Calculated properties

At the r2SCAN+rVV10//rev-vdW-DF2 level, the reaction Cu(iPr-amd)* → Cu* + iPr-amd* on Al/Cu-terminated η2-CuAl(001) (axes b < c < a) (iPr-amd: N,N'-diisopropylacetamidinate) (remark: this method puts whole depositions too far uphill) shows a reaction energy at infinite separation of the adsorbed species of 0.00 eV.

According to RPBE//rev-vdW-DF2, the reaction Si2H6* → 2 SiH3* on Rh(111) precovered with 2.5 Me-amd per nm² (1.57 nm² cell, Me-amd: N,N'-dimethylacetamidinate) (remark: not checked against measurements; it may split as it lands; a bond is so stretched that an adsorbate may be little more than its pieces) has a reaction energy at infinite separation of the adsorbed species of -3.02 eV.

According to optB88-vdW//rev-vdW-DF2, the reaction AlH2F* → AlH2* + F* on Al/Ru-terminated RuAl(110) (remark: this method puts whole depositions too far uphill) has a reaction energy at infinite separation of the adsorbed species of 1.44 eV.

According to rev-vdW-DF2, O loss from HCHO* to give CH2* and O* on the N-terminated (10-11) facet of epsilon-TaN (remark: not checked against measurements) has a reaction energy at infinite separation of the adsorbed species of -1.40 eV.

According to optB88-vdW//rev-vdW-DF2, cyclo[CCHCHCHCHCH](ads) → cyclo[CCCHCHCHCH](ads) + H(ads) on Si/Ti-terminated TiSi2(131) (C54 structure, axes a < b < c) (remark: not checked against measurements) has a reaction energy at infinite separation of the adsorbed species of 0.18 eV.

According to RPBE//r2SCAN+rVV10, the etch step (*As)2(*AsBr)InBr → the surface without it + InBr(g) (InBr leaving; once the site has reacted with 1 Br2) on bare In0.5Ga0.5As(110) (1.46 nm² cell) (remark: not checked against measurements; the alloy is an ordered stand-in) has a ΔE to the separated products of 1.26 eV and an E_des of the gaseous product of 0.42 eV.

At the r2SCAN on r2SCAN+rVV10 geometries level, the reaction Ge-Se + NH3 → Ge-NH2 + H-Se of one molecule with one Ge-Se bond in amorphous GeSe (at one 2.4 Å bond picked as typical, with the attacked Ge bonded to 2 Se and 2 Ge, and the leaving Se to 2 Ge at an angle of 96° to the bond) (remark: the same calculation in r2SCAN+rVV10 missed its lab check on reaction energies; a learned potential made the glass; other bonds change too; the attacked bond doesn't fully break) shows a ΔEr with respect to the isolated gas molecule and the empty glass host (exothermic if < 0) of 1.57 eV.

According to HSE06-D3(BJ)//r2SCAN+rVV10, the reaction CH3* → CH2* + H* (decomposition of an adsorbed fragment; the group's H moves to a surface Al atom that is two bonds from its site, and its C atom bonds to a surface As atom that is bonded to its site) at two bonded surface atoms (Al-CH3 and As-H) on AlAs(110) slab, otherwise clean (slab area 1.36 nm² per cell) (remark: not checked against measurements) has a ΔE of 1.28 eV.

According to HSE06-D3(BJ)//r2SCAN+rVV10 with a CCSD(T) cluster correction, the etch step (*O)SiF3 + HCl(g) + NH3(g) → *OH + NH3(g) + SiClF3(g) (HCl breaking the last Si-O back bond, with NH3 as the proton's relay; once the site has reacted with 2 HF) on SiO2(101) surface in the α-cristobalite phase with a silanol number of 4.9 OH/nm² (single silanols) (supercell cross-section 1.63 nm²) (remark: not checked against measurements) has a ΣE(isolated products) − ΣE(isolated reactants) of 0.67 eV and a reaction energy from separated reactants to adsorbed products of -0.39 eV.

At the RPBE//rev-vdW-DF2 level, H2* → 2 H* on cobalt/silicon-terminated CoSi(100) precovered with 8.5 chlorine atoms per square nanometre (cell cross-section 1.17 nm^2) (remark: not checked against measurements; the surface itself rearranges) shows a reaction energy at infinite separation of the adsorbed species of -0.14 eV.

According to rev-vdW-DF2, HCOOH* → HCOO* + H* on Ir(111) precovered with 1.9 hfac nm⁻² (1.61 nm² cell, hfac: hexafluoroacetylacetonate) (remark: not checked against measurements) has a reaction energy at infinite separation of the adsorbed species of -0.60 eV.

At the r2SCAN on r2SCAN+rVV10 geometries level, the reaction Si-O + H2 → Si-H + H-O of one molecule with one Si-O bond in amorphous-phase La2Si2O7 (one reaction site chosen for a low transition state: 1.59 Å bond, attacked Si 4-fold coordinated by O, leaving O linked to 1 Si and 2 La, making angles of 94° and 114° with the bond) (remark: the same calculation in r2SCAN+rVV10 missed its lab check on reaction energies; a learned potential made the glass; other bonds change too; the search is unsure in glasses with a metal; the attacked bond doesn't fully break) shows a ΔEr with respect to the isolated gas molecule and the empty glass host (exothermic if < 0) of 1.03 eV.

At the rev-vdW-DF2 level, the reaction AlH(Me-amd)* → Al(Me-amd)* + H* on Al-terminated NiAl(100) (Me-amd: N,N'-dimethylacetamidinate) (remark: this method puts whole depositions too far uphill) shows a reaction energy at infinite separation of the adsorbed species of -0.11 eV.

According to RPBE//rev-vdW-DF2, the reaction Ni(tmeda)Cl2* → Ni(CH3N(CH3)CH2CHN(CH3)CH3)Cl2* + H* on Ni/Si-terminated NiSi(010) (axes b < a < c) (tmeda: tetramethylethylenediamine) (remark: this method puts whole depositions too far uphill; may be bound too weakly, as this method favours another spin; may include a sideways shift of the top layer, which this method favours) has a reaction energy at infinite separation of the adsorbed species of 0.53 eV.

According to r2SCAN on r2SCAN+rVV10 geometries, the reaction Al-O + HF → Al-F + H-O of one molecule with one Al-O bond in amorphous-phase LaAlO3 (one scissile bond of 1.76 Å chosen for a low-energy product, 4 O around the attacked Al, 2 Al and 1 La around the leaving O at 95° and 121° to the scissile bond) (remark: the same calculation in r2SCAN+rVV10 missed its lab check on reaction energies; a learned potential made the glass; other bonds change too; the search is unsure in glasses with a metal; the molecule falls apart with no barrier; the attacked bond doesn't fully break) has a ΔEr with respect to the isolated gas molecule and the empty glass host (exothermic if < 0) of -1.99 eV.

At the r2SCAN+rVV10//rev-vdW-DF2 level, CH3N(CH)CH2* → CH3NCH2* + CH* on Al-terminated Ni2Al3(10-11) (remark: not checked against measurements) shows a reaction energy at infinite separation of the adsorbed species of -1.55 eV.

According to HSE06-D3(BJ)//r2SCAN+rVV10 with a CCSD(T) cluster correction, the etch step F(g) → F (on its neighbour Si), with the surface's Si-Si parted (the first reaction of F• near the C-Si back bond of (*Si)CF3; once the site has reacted with 2 F2; C in place of the reacting Si atom) on mono-F-terminated Si(100)-(2×1) (one F bonded to each dimer atom) (1.18 nm^2 surface supercell) (remark: not checked against measurements) has a ΔE_rxn (separated reactants → product) of -3.31 eV.

According to rev-vdW-DF2//r2SCAN+rVV10, the etch step *Al + *OH + HCl(g) → *Al-Cl + H2O(g) (HCl turning OH into H2O) on AlN(0001), with OH on three in four of the top Al atoms and H2O on the rest (1.00 nm² cell) (remark: not checked against measurements; other bonds change too; the polar slab has an unscreened field; the surface is metastable, as it has a lower form) has a ΣE(isolated products) − ΣE(isolated reactants) of -0.27 eV and a reaction energy from separated reactants to adsorbed products of -0.45 eV.

At the optB88-vdW//rev-vdW-DF2 level, the reaction Hf(NH2)I3* → Hf(NH2)I2* + I* on Hf/N-terminated HfN(100) (remark: this method puts whole depositions too far uphill) shows a reaction energy at infinite separation of the adsorbed species of 0.53 eV.

At the HSE06-D3(BJ)//r2SCAN+rVV10 level, the etch step (*N)2SiF2 + HF(g) → (*N)SiF3 + *NH (HF breaking the Si-N back bond, with a neighbouring group of the surface as the proton's relay; once the site has reacted with 1 HF) on NH2/NH-terminated β-Si3N4(10-10) (4.5 NH2/nm², 4.5 NH/nm²) (supercell cross-section 1.32 nm²) (remark: not checked against measurements; other bonds change too) shows a ΔEr for the best of the sites examined (separated reactants to product) of -1.17 eV.

At the RPBE//rev-vdW-DF2 level, the reaction Hf(CH3O)(MeCp)* → Hf(MeCp)* + CH3O* on Si-terminated HfSi(210) (axes b < c < a) (remark: this method puts whole depositions too far uphill) shows a reaction energy at infinite separation of the adsorbed species of 0.77 eV.

According to rev-vdW-DF2, the reaction CH3* → CH2* + H* on Ru/Si-terminated CsCl-type RuSi(110) precovered with 8.2 CH3 per nm² (cell cross-section 0.97 nm^2) (remark: not checked against measurements; the surface itself rearranges; the layer rearranges into a higher form than its reference, and a lower one may exist) has a reaction energy at infinite separation of the adsorbed species of -0.13 eV.

At the r2SCAN+rVV10//rev-vdW-DF2 level, CH2C(ads) → CH2(ads) + C(ads) on mixed-terminated (Si/Ti) Ti5Si3(0001) (remark: not checked against measurements; run without spin, with rev-vdW-DF2's change with spin added; the program warned about an electronic state; an adsorbed atom has sunk below the surface) shows a reaction energy at infinite separation of the adsorbed species of -2.66 eV.

According to rev-vdW-DF2, the reaction SiH3OC(CH3)(CHC(CH3)(O))* → acac* + SiH3* on Ru(10-11) (acac: acetylacetonate) (remark: not checked against measurements; a lower, chelated state may have been missed) has a reaction energy at infinite separation of the adsorbed species of -3.63 eV.

According to optB88-vdW//rev-vdW-DF2, the decomposition of SiClI3* into SiClI2* and I* over the Mo/Si-terminated (110) facet of MoSi2 in its tetragonal phase (remark: not checked against measurements) has a reaction energy at infinite separation of the adsorbed species of -0.76 eV.

At the rev-vdW-DF2 level, the reaction Si(CH3)2(OCH(CH2N(CH3)2)(CH3))* → Si(CH3)(OCH(CH2N(CH3)2)(CH3))* + CH3* on Ni(111) (remark: not checked against measurements) shows a reaction energy at infinite separation of the adsorbed species of -0.12 eV.

According to optB88-vdW//rev-vdW-DF2, c-[CCH2CH2CHCCHCH2CH]* + O* → c-[CCHCH2CHCCHCH2CH]* + OH* on Pt(111) (remark: not checked against measurements) has a reaction energy at infinite separation of the adsorbed species of 0.02 eV.

According to RPBE//r2SCAN+rVV10, the ligand transfer F* + Ga(NMe2)3 → NMe2* + GaF(NMe2)2, which hands NMe2 to a top In atom (originally bonded to 3 O and 3 F) on fluorinated bixbyite In2O3(111), with 3.4 F per nm² (1.78 nm² cell) (remark: not checked against measurements; its electronic state is in doubt) has a reaction energy from the separated reactants to the adsorbed products, before desorption of 1.21 eV.

According to optB88-vdW//rev-vdW-DF2, the reaction ZrCp2Cl2* → ZrCpCl2* + (Cp)* on Al-terminated D023-ZrAl3(110) (remark: this method puts whole depositions too far uphill) has a reaction energy at infinite separation of the adsorbed species of -0.48 eV.

At the HSE06-D3(BJ)//r2SCAN+rVV10 level, the ligand transfer F* + Si(CH3)3(NMe2) → NMe2* + SiF(CH3)3, which hands NMe2 to a top Al atom (originally bonded to 5 F) on α-AlF3(01-12), 5c site (1.92 nm^2 surface supercell) (remark: not checked against measurements; the product has a lower form) shows an energy change of reaction, separated reactants to products after desorption of 1.07 eV and an E_des of the gaseous product of 1.56 eV.

At the ωB97M-V//r2SCAN+rVV10 level, the etch step F2(g) → F (on 1 Hf) + F (on 2 Hf), with the surface's O-Hf and O-O formed, and Hf-O parted (F2 breaking its F-F bond) on HfO2(-111) (monoclinic phase, bare surface) (1.31 nm^2 surface supercell) (remark: not checked against measurements; other bonds change too) shows a ΔE_rxn (separated reactants → product) of -3.43 eV.

At the RPBE//rev-vdW-DF2 level, *CH3NCH → *CH3NC + *H on Mo5Si3(110) (Si-terminated) (remark: not checked against measurements) shows a reaction energy at infinite separation of the adsorbed species of 0.21 eV.